Computed values

[r²SCAN ΔSCF on r²SCAN+rVV10 geometries] β-Si3N4(0001) with 6.0 NH2 and 6.0 NH per nm², Ti atom (in C6H18N3Ti; bonded to 3 N, and to N of the surface) of the adsorbed product of the step N-H* + Ti(NMe2)4 → N-Ti(NMe2)3* + HNMe2, coverage 0.67 per nm² (remark: not checked against measurements; the product may have lower forms; less sure for a transition metal in a compound): initial-state part of the Ti 2p3/2 shift (relative to Ti bonded to 4 N in gaseous Ti(NMe2)4) = 0.27 eV
[r²SCAN ΔSCF on r²SCAN+rVV10 geometries] a-SiO2 with OH coverage of 4.1 nm⁻², Ti atom (bonded to 4 F, and to 2 O of the surface) of intact adsorbed TiF4, coverage 0.69 per nm² (remark: not checked against measurements; one small patch, and a learned potential made the glass; the surface is metastable, as it has a lower form; less sure for a transition metal in a compound): initial-state part of BE(Ti 2p3/2) − BE(2p3/2 of Ti bonded to 4 F in TiF4 gas) = -0.48 eV
[r²SCAN ΔSCF on r²SCAN+rVV10 geometries] hydroxylated α-Al2O3(0001) slab carrying 15.3 bridging OH groups per square nanometer of surface, Ti atom (in Cl3Ti; bonded to 3 Cl, and to 3 O of the surface) of the adsorbed product of the step O-H* + TiCl4 → O-TiCl3* + HCl, coverage 0.73 per nm² (remark: not checked against measurements; the product may have lower forms; less sure for a transition metal in a compound): initial-state part of BE(Ti 2p3/2) − BE(2p3/2 of Ti bonded to 4 Cl in TiCl4 gas) = -1.71 eV
[r²SCAN ΔSCF on r²SCAN+rVV10 geometries] a-InGaZnO4 with OH coverage of 6.9 nm⁻², Ti atom (bonded to 4 Cl, and to O of the surface) of intact adsorbed TiCl4, coverage 0.86 per nm² (remark: not checked against measurements; one small patch, and a learned potential made the glass; the surface is metastable, as it has a lower form; a bond of the surface opens; less sure for a transition metal in a compound): initial-state part of BE(Ti 2p3/2) − BE(2p3/2 of Ti bonded to 4 Cl in TiCl4 gas) = -1.22 eV